First-principles data

formula	system	functional	remark	layer-resolved CBM weight (layer 1, numbered bottom to top) [%]	layer-resolved CBM weight (layer 2, numbered bottom to top) [%]	layer-resolved CBM weight (layer 3, numbered bottom to top) [%]	layer-resolved CBM weight (layer 4, numbered bottom to top) [%]
4-layer WSe2 with AbA BcB CaC BcB stacking	sites lettered from the bottom, anions in capitals	r2SCAN+rVV10	not checked against measurements	26	39	24	11
4-layer stack of BN in Ab Bc Ca Ac stacking	sites lettered from the bottom, anions in capitals	r2SCAN+rVV10	not checked against measurements	5	23	47	25
4-layer stack of H-MoTe2 in AbA BcB AbA BaB stacking	sites lettered from the bottom, anions in capitals	r2SCAN+rVV10	not checked against measurements	9	22	44	24
MoS2 (4 layers, stacked AbA BcB AbA BaB)	sites lettered from the bottom, anions in capitals	rev-vdW-DF2 with spin-orbit coupling	not checked against measurements	12	24	45	19
AbA BcB CbC AcA polytype of 4-layer MoSe2	sites lettered from the bottom, anions in capitals	HSE06 on r2SCAN+rVV10 geometries	not checked against measurements	16	34	34	16
a 4-layer stack of InSe in AbbA CaaC AbbA BaaB stacking	sites lettered from the bottom, anions in capitals	r2SCAN+rVV10	not checked against measurements	20	29	31	20
4L-WS2 in the AbA-BcB-CbC-BcB configuration	sites lettered from the bottom, anions in capitals	HSE06 on r2SCAN+rVV10 geometries	not checked against measurements	100	0.00	0.00	0.00
4-layer stack of GaSe in AbbA BccB CaaC AbbA stacking	sites lettered from the bottom, anions in capitals	r2SCAN+rVV10	not checked against measurements	22	33	29	16